DFT results

silver hexafluorosilicate (P-3m1)
functional: r2SCAN+rVV10
remark: or more
m_h* along the heaviest direction: 50 m₀

Mg2AlAsN4 (Pmn21)
functional: a calculation of effective masses (r2SCAN on HSE06's structure, without spin-orbit coupling)
remark: or more
m_h* along the heaviest direction: 50 m₀

indium gallium zinc oxide (R3m)
functional: DFT (r2SCAN)
remark: or more
m_h* along the heaviest direction: 50 m₀

CIPS (CIPS)
functional: DFT (r2SCAN)
remark: or more
m_h* along the heaviest direction: 50 m₀

potassium sodium hexafluorosilicate (Pnma)
functional: r2SCAN+rVV10
remark: or more
m_h* along the heaviest direction: 50 m₀

Bi15ScZr8O40 (P1)
functional: DFT (r2SCAN)
m_h* along the heaviest direction: 2.55 m₀
vertical energy spacing from the valence band edge to the next band below: 0.17 eV
minimum splitting between the top two valence bands near the VBM: 0.05 eV
splitting between the spin-up and spin-down valence band maxima: 0.00 eV

Ba3In2O5Cl2 (I4/mmm)
functional: r2SCAN+rVV10
remark: or more
m_h* along the heaviest direction: 50 m₀

CaGa4O7 (C2/c)
functional: DFT (r2SCAN)
remark: or more
m_h* along the heaviest direction: 50 m₀